Crystal & Case & Method & Remark & Thermodynamically stable charge state for all Fermi levels in the gap of amorphous InGaZnO$_{4}$ [e] \\
\hline
near-interface Ti_Ga in an a-Al$_{2}$O$_{3}$/a-InGaZnO$_{4}$ stack & d$_{int}$ = 2.2 Å (in a-InGaZnO$_{4}$, from interface #1) & r²SCAN & one site in one model; shallow levels aren't counted & 1 \\
an O vacancy with added 2 F near the interface of amorphous SiO2 on amorphous InGaZnO4 (model 2) & 1.2 Å into the amorphous InGaZnO4 from interface 1 & HISS & one site in one model; shallow levels aren't counted & 0.00 \\
an O vacancy near the interface of amorphous HfO2 on amorphous InGaZnO4 & 3.1 Å into the amorphous HfO2 from interface 1, at a site bonded to 3 Hf & r²SCAN & one site in one model; shallow levels aren't counted; a nearby site is lower; a lower state of another sort isn't counted; a lower structure may be missing & 2 \\